DFT results

| crystal | symmetry | theory | mass density [g/cm³] | cohesive energy [eV per atom] |
|---|---|---|---|---|
| Se2Sr | I4/mcm | r2SCAN+rVV10 | 4.97 | 4.03 |